Simulation summary

r2SCAN meta-GGA run on AgAuLiPO4 [I-4] finished: volume = 12.3 Å³/atom
SevenNet-0 (machine-learned potential) run on orthorhombic HfNbO₈Ta₂ [Pmmm] finished: volume = 12.3 Å³/atom
HISS run on tetragonal Hf₃Mg₈Pb₄Zr [I4/mmm] finished: volume = 21.6 Å³/atom
DFT (PBEsol) run on orthorhombic CrMo₅P₄Zr [Amm2] finished: volume = 14.3 Å³/atom
PET-MAD-S 1.6+D3(BJ) (machine-learned potential) run on orthorhombic GaHNaP [Cmc2₁] finished: volume = 16.7 Å³/atom
r2SCAN+D3(BJ) run on monoclinic Ag₂Au₈Sc [C2/m] finished: volume = 17.3 Å³/atom
DFT (PBEsol) run on hexagonal GaPd₂Sr [P6₃/mmc] finished: volume = 21.2 Å³/atom
r2SCAN meta-GGA run on tetragonal Ir₄NiRu₄ [I4/mmm] finished: volume = 13.5 Å³/atom
PET-OMAD-S (machine-learned potential) run on monoclinic AlBCu₄Ga₂S₈ [C2] finished: volume = 17.0 Å³/atom
PET-MAD-S 1.6 (machine-learned potential) run on monoclinic AlCa₆Ga₂La₃N₃ [C2/m] finished: volume = 23.9 Å³/atom
PET-MAD-S 1.6 (machine-learned potential) run on tetragonal As₄La₂Zn [P4̄m2] finished: volume = 23.8 Å³/atom
DFT (PBEsol) run on rhombohedral La₂LuO₆Y [R3] finished: volume = 15.4 Å³/atom
MACE-MPA-0 (machine-learned potential) run on monoclinic Ga₂GeSn₅Ti₄ [Cm] finished: volume = 18.9 Å³/atom
r2SCAN meta-GGA run on hexagonal Co₆Ge₄ScSi₂ [P6/mmm] finished: volume = 12.4 Å³/atom
r2SCAN meta-GGA run on W2MoGe2Si4 [I4mm] finished: volume = 13.9 Å³/atom
r2SCAN+rVV10 run on TaSn3TeS5Se2 [Pm] finished: volume = 24.9 Å³/atom
PET-OMat-S (machine-learned potential) run on tetragonal CaCu₄Sb₂ [P4₂/mnm] finished: volume = 18.4 Å³/atom
DFT (PBEsol) run on orthorhombic CoMnNi₅Pd [Amm2] finished: volume = 11.3 Å³/atom
DFT (PBEsol) run on Cr8Co [I4/mmm] finished: volume = 11.1 Å³/atom
DFT (PBEsol) run on monoclinic CsF₆GeNa [C2] finished: volume = 18.9 Å³/atom
r2SCAN+rVV10 run on monoclinic Se₅TaTeZr₂ [Cm] finished: volume = 25.4 Å³/atom
r2SCAN meta-GGA run on NaCl-type dysprosium monoselenide finished: volume = 25.4 Å³/atom
r2SCAN+rVV10 run on TiNiAl5 [P4/mmm] finished: volume = 15.1 Å³/atom
PET-OMat-S+D3(BJ) (machine-learned potential) run on monoclinic AgInMgSe₃ [Cm] finished: volume = 27.1 Å³/atom
PET-OMat-S (machine-learned potential) run on cubic FeNi₂O₄ [Fd3̄m] finished: volume = 10.5 Å³/atom
r2SCAN meta-GGA run on orthorhombic GeTiZr [Ima2] finished: volume = 18.2 Å³/atom
DFT (PBEsol) run on ScHfTi6 [Amm2] finished: volume = 18.0 Å³/atom
r2SCAN meta-GGA run on orthorhombic Fe₂Pt₆V [Fmmm] (remark: doubtful) finished: volume = 14.4 Å³/atom
DFT (PBEsol) run on CdMg3Te4 [Pmm2] finished: volume = 33.6 Å³/atom
PET-OMat-S (machine-learned potential) run on monoclinic Ca₂GdLi₄Pb₄Y [C2/m] finished: volume = 25.6 Å³/atom
MEAM (force field) run on tetragonal CoMn₈ [I4/mmm] (remark: not the ground state) finished: volume = 12.2 Å³/atom
r2SCAN meta-GGA run on orthorhombic AgCa₄CuN₂ [Amm2] finished: volume = 19.6 Å³/atom